Computed values

Calculations on interstitial O (O_i) in α-Li2O with r²SCAN with HSE06 band edges yield an Eem (radiative h⁺ capture, initial charge -1) of 0.90 eV and a full width at half maximum of the emission band at 300 K for hole capture at charge -1 of 0.87 eV.